According to EAM (force field), bcc Co has an E − E(Pm-3n) of -100.2 meV per atom.